Simulation summary

Q: What does r2SCAN give for CdP2 (Pna21) (remark: signs depend on the cell's orientation)?
A: The piezoelectric strain constant d15 is -0.4 pC/N, the piezoelectric strain constant d24 is 1.3 pC/N, the piezoelectric strain constant d31 is -1.0 pC/N, the piezoelectric strain constant d32 is -0.1 pC/N and the piezoelectric strain constant d33 is 0.5 pC/N.

Task: estimate the r2SCAN+U and HSE06 result for V6O7F5 (P1) (remark: signs depend on the cell's orientation).
Answer: piezoelectric strain constant d31 -2.1 pC/N, piezoelectric strain constant d32 1.9 pC/N, piezoelectric strain constant d33 -0.9 pC/N, piezoelectric strain constant d34 -0.2 pC/N, piezoelectric strain constant d35 1.8 pC/N and piezoelectric strain constant d36 -1.3 pC/N

Q: What does r2SCAN give for Al2 Ga1 N3 (Cc) (remark: signs depend on the cell's orientation)?
A: The piezoelectric strain constant d11 is 1.0 pC/N, the piezoelectric strain constant d12 is -1.0 pC/N, the piezoelectric strain constant d13 is 0.0 pC/N, the piezoelectric strain constant d15 is 1.4 pC/N, the piezoelectric strain constant d24 is 1.6 pC/N and the piezoelectric strain constant d26 is -2.0 pC/N.

Q: What does r2SCAN+rVV10 and r2SCAN give for YInTeS (R3m) (remark: signs depend on the cell's orientation)?
A: The piezoelectric strain constant d15 is 27.9 pC/N, the piezoelectric strain constant d22 is 0.3 pC/N, the piezoelectric strain constant d31 is 13.5 pC/N and the piezoelectric strain constant d33 is -7.6 pC/N.

Q: What does r2SCAN give for Ga2 Se1 Si1 (I-42d) (remark: signs depend on the cell's orientation)?
A: The piezoelectric strain constant d14 is 8.5 pC/N and the piezoelectric strain constant d36 is 7.8 pC/N.

Task: estimate the r2SCAN result for HgZn3S4 (P-43m) (remark: signs depend on the cell's orientation).
Answer: piezoelectric strain constant d14 7.7 pC/N

Task: estimate the r2SCAN result for Br1 O3 Rb1 (R3m) (remark: signs depend on the cell's orientation).
Answer: piezoelectric strain constant d15 -20.2 pC/N, piezoelectric strain constant d22 3.7 pC/N, piezoelectric strain constant d31 2.7 pC/N and piezoelectric strain constant d33 -24.1 pC/N

Task: estimate the r2SCAN result for Hf1 O6 Sc1 Ta1 (P4₂nm) (remark: signs depend on the cell's orientation).
Answer: piezoelectric strain constant d15 -1.0 pC/N, piezoelectric strain constant d31 -0.2 pC/N and piezoelectric strain constant d33 0.1 pC/N

Q: What does r2SCAN+U and HSE06 give for In1 Mg2 Mo1 O6 (P1) (remark: signs depend on the cell's orientation)?
A: The piezoelectric strain constant d11 is 0.4 pC/N, the piezoelectric strain constant d12 is 1.9 pC/N, the piezoelectric strain constant d13 is 0.4 pC/N, the piezoelectric strain constant d14 is -0.3 pC/N, the piezoelectric strain constant d15 is 11.1 pC/N and the piezoelectric strain constant d16 is -5.8 pC/N.

Task: estimate the r2SCAN+rVV10 and r2SCAN result for Ta3SBr7 (Cm) (remark: signs depend on the cell's orientation).
Answer: piezoelectric strain constant d31 0.8 pC/N, piezoelectric strain constant d32 0.7 pC/N, piezoelectric strain constant d33 -6.1 pC/N and piezoelectric strain constant d35 -0.8 pC/N

Task: estimate the r2SCAN result for Bi2 Cu1 S5 Sc1 (Cmc2₁) (remark: signs depend on the cell's orientation).
Answer: piezoelectric strain constant d15 -60.5 pC/N, piezoelectric strain constant d24 -3.8 pC/N, piezoelectric strain constant d31 0.3 pC/N, piezoelectric strain constant d32 16.2 pC/N and piezoelectric strain constant d33 -25.4 pC/N

Q: What does r2SCAN+rVV10 and r2SCAN give for CdBeTe2 (P-4m2) (remark: signs depend on the cell's orientation)?
A: The piezoelectric strain constant d15 is -0.5 pC/N and the piezoelectric strain constant d31 is 0.1 pC/N.

Q: What does r2SCAN+rVV10 and r2SCAN give for Hg1 Mg1 Se2 (Pmn2₁) (remark: signs depend on the cell's orientation)?
A: The piezoelectric strain constant d15 is -12.2 pC/N, the piezoelectric strain constant d24 is 14.6 pC/N, the piezoelectric strain constant d31 is -10.2 pC/N, the piezoelectric strain constant d32 is 4.4 pC/N and the piezoelectric strain constant d33 is 6.7 pC/N.

Q: What does r2SCAN give for epsilon-Zn(OH)₂ (remark: signs depend on the cell's orientation)?
A: The piezoelectric strain constant d14 is 0.4 pC/N, the piezoelectric strain constant d25 is 0.2 pC/N and the piezoelectric strain constant d36 is 6.5 pC/N.

Q: What does r2SCAN and HSE06 give for Fe1 S14 Si2 Y6 (P3) (remark: signs depend on the cell's orientation)?
A: The piezoelectric strain constant d11 is -0.3 pC/N, the piezoelectric strain constant d14 is 0.4 pC/N, the piezoelectric strain constant d15 is 5.4 pC/N, the piezoelectric strain constant d22 is -0.2 pC/N, the piezoelectric strain constant d31 is 24.2 pC/N and the piezoelectric strain constant d33 is -60.4 pC/N.

Task: estimate the r2SCAN result for SrGe3S4 (Pm) (remark: signs depend on the cell's orientation).
Answer: piezoelectric strain constant d31 -20.2 pC/N, piezoelectric strain constant d32 17.0 pC/N, piezoelectric strain constant d33 5.6 pC/N and piezoelectric strain constant d35 8.5 pC/N

Q: What does r2SCAN+rVV10 and r2SCAN give for Ge1 Se3 Te1 Zr1 (Cmc2₁) (remark: signs depend on the cell's orientation)?
A: The piezoelectric strain constant d15 is 1.2 pC/N, the piezoelectric strain constant d24 is 5.9 pC/N, the piezoelectric strain constant d31 is -3.3 pC/N, the piezoelectric strain constant d32 is 6.9 pC/N and the piezoelectric strain constant d33 is 0.2 pC/N.

Task: estimate the r2SCAN result for SrCa2(TeO3)3 (P21) (remark: signs depend on the cell's orientation).
Answer: piezoelectric strain constant d14 2.2 pC/N, piezoelectric strain constant d16 -5.6 pC/N, piezoelectric strain constant d21 -5.7 pC/N, piezoelectric strain constant d22 2.3 pC/N, piezoelectric strain constant d23 0.2 pC/N and piezoelectric strain constant d25 2.2 pC/N

Q: What does r2SCAN+U and HSE06 give for K1 Ni1 O4 P1 (Pna2₁) (remark: signs depend on the cell's orientation)?
A: The piezoelectric strain constant d15 is -2.1 pC/N, the piezoelectric strain constant d24 is -0.7 pC/N, the piezoelectric strain constant d31 is -0.8 pC/N, the piezoelectric strain constant d32 is -4.0 pC/N and the piezoelectric strain constant d33 is 5.5 pC/N.

Q: What does r2SCAN+U and HSE06 give for Sr3Co2TaO9 (C2) (remark: signs depend on the cell's orientation)?
A: The piezoelectric strain constant d34 is 46.6 pC/N and the piezoelectric strain constant d36 is 44.3 pC/N.

Task: estimate the r2SCAN result for O1 Se1 Sr1 Zn1 (Cmc2₁) (remark: signs depend on the cell's orientation).
Answer: piezoelectric strain constant d15 -14.4 pC/N, piezoelectric strain constant d24 -13.2 pC/N, piezoelectric strain constant d31 0.8 pC/N, piezoelectric strain constant d32 -3.7 pC/N and piezoelectric strain constant d33 0.7 pC/N

Q: What does r2SCAN+rVV10 and r2SCAN give for ZnAl2TeSe3 (P1) (remark: signs depend on the cell's orientation)?
A: The piezoelectric strain constant d21 is -0.1 pC/N, the piezoelectric strain constant d22 is -0.1 pC/N, the piezoelectric strain constant d23 is 0.1 pC/N, the piezoelectric strain constant d24 is 0.2 pC/N, the piezoelectric strain constant d25 is 2.4 pC/N and the piezoelectric strain constant d26 is -0.2 pC/N.

Task: estimate the r2SCAN+rVV10 and r2SCAN result for Ba2 O1 S1 (Pmn2₁) (remark: signs depend on the cell's orientation).
Answer: piezoelectric strain constant d15 7.1 pC/N, piezoelectric strain constant d24 2.9 pC/N, piezoelectric strain constant d31 3.2 pC/N, piezoelectric strain constant d32 7.9 pC/N and piezoelectric strain constant d33 -17.7 pC/N

Q: What does r2SCAN give for B2 Ba1 Ge1 S6 (P1) (remark: signs depend on the cell's orientation)?
A: The piezoelectric strain constant d11 is -0.8 pC/N, the piezoelectric strain constant d12 is 2.3 pC/N, the piezoelectric strain constant d13 is -0.9 pC/N, the piezoelectric strain constant d14 is 2.6 pC/N, the piezoelectric strain constant d15 is -0.3 pC/N and the piezoelectric strain constant d16 is -15.9 pC/N.